CaMg₂ZnN (#123) by HSE12s => calculated VBM–CBM gap 0.00 eV